DFT results

Task: estimate the DFT-r2SCAN result for Zr3O4S2 (I4/mmm).
Answer: atomic volume 13 Å³/atom

Q: What does r2SCAN+rVV10 give for Ag1 Cl6 Rb2 Y1 (Fm-3m)?
A: The computed energy band gap is 4.2 eV.

Task: estimate the DFT-r2SCAN result for Ce2 Ge2 Mg1 (P4/mbm) (remark: the magnetic order is undecided).
Answer: largest site-resolved magnetic moment 0.96 μB, μ_0M 0.20 T, abs(P(E_F)) 39 % and energy advantage of parallel spin alignment over the best alternative arrangement 2 meV per magnetic atom

Task: estimate the DFT-r2SCAN result for Co1 Nb1 Os3 Ta3 (R-3m).
Answer: bulk modulus B_0 277 GPa

Q: What does DFT-PBE give for Ni1 Ta4 (I4/m)?
A: The atomic volume is 17 Å³/atom.

Task: estimate the DFT-r2SCAN result for Ga1 Hf1 Ni1 (Pnma).
Answer: ΔH_f -0.6 eV per atom

Task: estimate the derived from the filling of voids (a learned potential's choice of filling) result for FeF4 (Fdd2) (element: Li).
Answer: interstitial lithium storage capacity 193 mAh/g

Q: What does DFT-r2SCAN give for La1 Mo1 N3 (R-3c) (non-spin-polarized)?
A: The density is 7.28 g/cm3, the cohesive energy is 5.81 eV per atom and the DOS at the Fermi level is 0.23 per eV per atom.

Q: What does DFT-r2SCAN give for Ga3 Ru1 Y1 (Pm-3m)?
A: The density is 7.63 g/cm3, the decomposition energy (negative if stable) is 12 meV atom⁻¹, the cohesive energy is 4.42 eV per atom and the DOS at the Fermi level is 0.33 per eV per atom.

Q: What does DFT-PBE give for F7 Pb2 Sb1 (C2/c)?
A: The computed direct band gap is 4.33 eV.

Task: estimate the DFT-r2SCAN result for U2Co3Al (P63/mmc).
Answer: computed energy band gap 0.0 eV

Q: What does DFT-r2SCAN give for Ga3 In1 N2 O3 (P63mc)?
A: The density is 6.41 g/cm3, the decomposition energy (negative if stable) is 37 meV atom⁻¹ and the cohesive energy is 4.57 eV per atom.

Task: estimate the DFT-r2SCAN result for Ge3 La1 Mn1 (I4mm) (remark: the magnetic order is undecided).
Answer: largest site-resolved magnetic moment 2.97 μB, μ_0M 0.00 T, abs(P(E_F)) 0.0 % and energy advantage of parallel spin alignment over the best alternative arrangement -1.9 meV per magnetic atom

Q: What does an optimally tuned hybrid (PBE-based) give for Cu1 La1 S2 (P21/c)?
A: The short-range HFX fraction α_SR (tuned) is 27.7 % and the spread Ω of the Wannier function used in the optimal tuning is 2.53 Å².

Q: What does the learned potential PET-MAD, at its own relaxed structure and not DFT's give for Lu3Au4Al2Ge3 (P-43m)?
A: The MLIP-relaxed volume is 21.21 Å³/atom, the ML-potential energy of formation for structures optimised with the same potential is -0.550 eV per atom and the energy relative to competing phases from a machine-learning potential at its own optimized geometries is 161 meV atom⁻¹.

Task: estimate the DFT-HSE06 result for Ca1 F4 Pd1 (I4/mcm).
Answer: net spin moment 0.0 μB per atom